When Y2CTe [R-3m] is calculated with DFT (r2SCAN), the crystal density is 5.88 g/cm³, the formation energy ΔE_cp relative to the most competing phases is 6 meV atom⁻¹, the atomization energy per atom is 5.62 eV atom⁻¹ and the Fermi-level density of states is 0.08 per eV per atom.
We ran r2SCAN+rVV10 on Ag2MgSiTe4 [#121] and found that its crystal density is 5.24 g/cm³, its formation energy ΔE_cp relative to the most competing phases is 29 meV atom⁻¹ and its atomization energy per atom is 3.15 eV atom⁻¹.
When Ag3PS4 [I-42m] is calculated with DFT (r2SCAN), the crystal density is 4.62 g/cm³, the formation energy ΔE_cp relative to the most competing phases is 14 meV atom⁻¹ and the atomization energy per atom is 3.23 eV atom⁻¹.
We ran DFT (r2SCAN) on Ca2LaSbO6 [#4] (non-spin-polarized) and found that its crystal density is 5.31 g/cm³ and its atomization energy per atom is 5.69 eV atom⁻¹.
We ran DFT (r2SCAN) on Pr5Sn3 [P63/mcm] and found that its crystal density is 6.67 g/cm³, its formation energy ΔE_cp relative to the most competing phases is -23 meV atom⁻¹ and its Fermi-level density of states is 0.72 per eV per atom.
We ran DFT (r2SCAN) on Sc5Si3 [#193] and found that its crystal density is 3.27 g/cm³, its formation energy ΔE_cp relative to the most competing phases is -89 meV atom⁻¹, its atomization energy per atom is 5.07 eV atom⁻¹ and its Fermi-level density of states is 0.60 per eV per atom. In experiments on it, the density is 3.299 g/cm³ (X-ray).
When Sr3Ga(BO3)3 [#148] is calculated with DFT (r2SCAN), the crystal density is 4.55 g/cm³, the formation energy ΔE_cp relative to the most competing phases is -6 meV atom⁻¹ and the atomization energy per atom is 6.16 eV atom⁻¹.
We ran DFT (r2SCAN) on BaPt2Si2 [Fddd] and found that its crystal density is 8.85 g/cm³, its formation energy ΔE_cp relative to the most competing phases is 77 meV atom⁻¹, its atomization energy per atom is 5.49 eV atom⁻¹ and its Fermi-level density of states is 0.50 per eV per atom.
When Fe6CoAl [#123] is calculated with DFT (r2SCAN), the crystal density is 7.43 g/cm³, the formation energy ΔE_cp relative to the most competing phases is 24 meV atom⁻¹, the atomization energy per atom is 4.67 eV atom⁻¹ and the Fermi-level density of states is 0.40 per eV per atom.
We ran DFT (r2SCAN) on BaSrAuN [#160] and found that its crystal density is 6.95 g/cm³, its formation energy ΔE_cp relative to the most competing phases is 38 meV atom⁻¹ and its atomization energy per atom is 3.72 eV atom⁻¹.
We ran DFT (r2SCAN) on Cs2V4O9 [#122] and found that its crystal density is 4.08 g/cm³, its formation energy ΔE_cp relative to the most competing phases is -15 meV atom⁻¹ and its atomization energy per atom is 5.65 eV atom⁻¹.
When NaHoCl4 [P-1] is calculated with r2SCAN+rVV10, the crystal density is 3.79 g/cm³ and the formation energy ΔE_cp relative to the most competing phases is -5 meV atom⁻¹.
When MgGaVO4 [#74] is calculated with r2SCAN+U, the crystal density is 4.68 g/cm³ and the formation energy ΔE_cp relative to the most competing phases is 35 meV atom⁻¹.
We ran DFT (r2SCAN) on Ti2Ni2Be15 [R-3m] and found that its crystal density is 3.37 g/cm³, its formation energy ΔE_cp relative to the most competing phases is 23 meV atom⁻¹, its atomization energy per atom is 4.24 eV atom⁻¹ and its Fermi-level density of states is 0.32 per eV per atom.
We ran r2SCAN+rVV10 on wurtzite indium(III) arsenide and found that its crystal density is 5.60 g/cm³, its formation energy ΔE_cp relative to the most competing phases is 7 meV atom⁻¹ and its atomization energy per atom is 3.21 eV atom⁻¹. Experiment gives InAs (F-43m) a cohesive energy of 2.82 eV per atom (enthalpy of atomisation). Experiment gives InAs (sphalerite, F-43m) a density of 5.66 g/cm³.
When Cs2V5O13 [#107] is calculated with DFT (r2SCAN), the crystal density is 3.39 g/cm³, the formation energy ΔE_cp relative to the most competing phases is -6 meV atom⁻¹ and the atomization energy per atom is 5.66 eV atom⁻¹. When it is measured, the density is 3.39 g/cm³ (tetragonal).